Computed values

crystal	space group	method	result
tetragonal AlV	P4/mmm	r2SCAN meta-GGA	calculated density 4.38 g/cm^3; formation energy with respect to competing phases 49 meV per atom; atomisation energy per atom 4.43 eV per atom; DOS(E_F) 0.52 per eV per atom
orthorhombic Ni2ThP2	Pnma	r2SCAN meta-GGA	calculated density 8.62 g/cm^3; formation energy with respect to competing phases -56 meV per atom; atomisation energy per atom 5.52 eV per atom; DOS(E_F) 0.48 per eV per atom
tetragonal Zn2Ni5NbSb2	I4/mmm	r2SCAN meta-GGA	calculated density 8.52 g/cm^3; formation energy with respect to competing phases 125 meV per atom; atomisation energy per atom 3.94 eV per atom; DOS(E_F) 0.39 per eV per atom
orthorhombic Sc2Ca2O5	Cmcm	r2SCAN+rVV10	calculated density 3.76 g/cm^3; formation energy with respect to competing phases 36 meV per atom; atomisation energy per atom 6.63 eV per atom